Formula & Space group & System & Method & Remark & Result \\
\hline
monoclinic Ga2O3 & - & O vacancy next to a Li-on-Ga substitution (V_{O}–Li_{Ga}), charge +1, spin 1/2, on the Ga site with 4 O at a mean 1.84 Å and the O site with 3 Ga at a mean 1.91 Å, about C1 symmetry, nucleus: O with 3 Ga at 1.86 to 1.90 Å, 2.9 Å from the atom with the most spin & hybrid DFT (HSE06) & - & ¹⁷O Fermi contact term -4.04 MHz; A_dip(¹⁷O) (A∥ = A_iso + 2A_dip) -5.03 MHz; e²qQ/h for ¹⁷O 6.11 MHz; asymmetry of the EFG tensor 0.27; site spin magnetisation (Voronoi-cell integration) 0.025 electrons; s-projected spin magnetization within the atom's PAW sphere 0.001 electrons \\
V_O defect in the interface region of a-ZrO2 on a-SiO2 & - & 4.1 Å into the amorphous SiO2 from interface 2, at a site bonded to 2 Si, Fermi level at the VBM of amorphous ZrO2, against O2 molecules & DFT (r2SCAN) & one site in one model; not converged with the cell's size; not checked against measurements & formation energy of the defect with charge q = +2 2.85 eV \\
m-HfO2 & - & Li interstitial next to a Sn-on-Hf substitution (Li_{i}–Sn_{Hf}), charge 0, spin 1/2, about C1 symmetry, nucleus: O with 3 Hf at 2.11 to 2.24 Å and 1 Sn at 2.20 Å, 2.2 Å from the atom with the most spin & r2SCAN on HSE06 geometries & this charge is never the stable one & e²qQ/h for ¹⁷O -1.80 MHz; site spin magnetisation (Voronoi-cell integration) 0.059 electrons \\
MoF6 on θ-TaN(0001) carrying a complete NH overlayer in the lattice sites of the next N layer & - & coverage 1.12 per nm², intact & vdW-DF2 & not checked against measurements; an idealized termination; a bond of the surface opens & E_slab+ads − E_slab − E_ads,free -2.40 eV \\
HCHO* → CH2* + O* on Mo(110) precovered with 3.6 PF3/nm² & - & 1.12 nm² cell & harmonic transition-state theory on optB88-vdW//rev-vdW-DF2 & the same calculation in rev-vdW-DF2 missed its lab check on clean surfaces' barriers; any barrier to entering the layer is left out & base-10 logarithm of the reaction probability per incident gas molecule at 300 °C, if not blocked by the layer 0.0 \\
sphalerite-type Al0.67Sc0.33N with 8.33% Zn occupancy of the cation sites and 8.33% O occupancy of the anion sites & - & stress-free, one quasi-random Al28Sc16Zn4N44O4 cell & DFT (PBEsol) & not checked against measurements & energy difference from the wurtzite phase, E − E_wurtzite 100.8 meV per formula unit \\
third intermediate in the aqueous cleavage of the Si-N bond of SiF3-NHSi(NH2)3 (a cluster model of silicon nitride) by F⁻ & - & 3 further explicit waters, etchant at 1 mol/L, associative path; at this point: adduct & ωB97M-V/SMD//B3LYP-D4 & - & Si-N Wiberg bond order (bond to the leaving group) 0.58; charge of the central Si in Knizia's intrinsic atomic orbital scheme 1.92 e; partial charge on the leaving nitrogen from intrinsic atomic orbital analysis -1.20 e; Wiberg bond index (WBI) for the new Si-O bond 0.52 \\
wurtzite AlN & P63mc & Mg on Al's site next to Y on Al's site, charge +1, spin 1, about C1 symmetry, nucleus: Y with 5 N at 2.14 to 2.83 Å, part of the defect, 2.19 Å from the atom with the most spin & PBEsol on HSE06 geometries & - & site spin magnetisation (Voronoi-cell integration) 0.048 electrons \\